1. AlPb2NbO6 (space group Pmm2): MS2 (remark: doubtful) electron effective mass 0.74 mₑ
2. wurtzite copper(I) chloride, ε_[1-100] = +0.8%, uniaxial: GFN1-xTB (tight binding) electron effective mass 0.40 mₑ [experiment: unstrained CuCl (F-43m): electron mass 0.41 m_e]
3. Hf2PbSiO8 (space group I-4m2): PBEsol electron effective mass 0.58 mₑ
4. ordered W0.25Mo0.75S2 (space group Imm2): vdW-DF-cx (remark: doubtful) electron effective mass 0.57 mₑ
5. ordered Sn0.2Si0.8C (space group I-4m2): LDA electron effective mass 0.29 mₑ
6. HfSn3O8 (space group C222): r2SCAN electron effective mass 0.34 mₑ
7. Sr2SeSO2 (space group Cc): r2SCAN electron effective mass 0.70 mₑ
8. InBr (space group Cmcm): PBE electron effective mass 0.23 mₑ
9. InGaAl2N4 (space group P3m1): r2SCAN electron effective mass 0.23 mₑ
10. ScInN2 (space group P4/mmm): r2SCAN electron effective mass 0.12 mₑ
11. InPS4 (space group I-4), ε_[100] = +3%, uniaxial: LDA electron effective mass 0.43 mₑ
12. YAlSi2O7 (space group C2): PBEsol electron effective mass 0.48 mₑ
13. TiSi3O8 (space group P2/m): revPBE electron effective mass 1.07 mₑ
14. Ge3TiO8 (space group P2/m): r2SCAN electron effective mass 0.59 mₑ
15. Sb2Te3 (antimony telluride), 2D sheet, in-plane strain: +3%, biaxial: PBEsol electron effective mass 0.09 mₑ
16. ordered Ba0.5Sr0.5TiO3 (space group Pm), (100)-plane biaxial strain: +2.4%, cell clamped out of plane: PBE electron effective mass 0.71 mₑ
17. AgTaO3 (space group Pm-3m), +1.5% biaxial strain in the (001) plane: PBEsol electron effective mass 0.32 mₑ
18. B2NP (space group Cm), (001)-plane biaxial strain: +1.5%, cell clamped out of plane: PBEsol electron effective mass 0.46 mₑ
19. ordered LaGa0.5Al0.5S3 (space group C2/m): SCAN electron effective mass 0.46 mₑ
20. LaScAl2O6 (space group R32): r2SCAN electron effective mass 2.19 mₑ
21. GaCl2 (gallium dichloride) (space group Pnna): PBE electron effective mass 1.02 mₑ
22. cubic calcium stannate: WC electron effective mass 0.18 mₑ
23. ordered HfS1.75Se0.25 (space group R3m): RPBE electron effective mass 0.28 mₑ
24. InAlN2 (space group P-6m2), at 4 GPa: SCAN electron effective mass 0.17 mₑ